Task: estimate the HSE06+SOC result for hole transport in cubic Sc2O3.
Answer: Seebeck coefficient at 600 K and a carrier concentration of 1e+18 cm⁻³ 799 μV K⁻¹, Seebeck coefficient at 600 K and a carrier concentration of 1e+19 cm⁻³ 600 μV K⁻¹, Seebeck coefficient at 600 K and a carrier concentration of 1e+20 cm⁻³ 402 μV K⁻¹ and Seebeck coefficient at 600 K and a carrier concentration of 1e+21 cm⁻³ 201 μV K⁻¹

Task: estimate the DFT-r2SCAN result for the barium calcium copper oxide BaCaCuO3 (C2/m, monoclinic).
Answer: averaged Ba self-IFC 122 N/m, averaged Ca self-IFC 113 N/m, averaged Cu self-IFC 228 N/m and averaged O self-IFC 125 N/m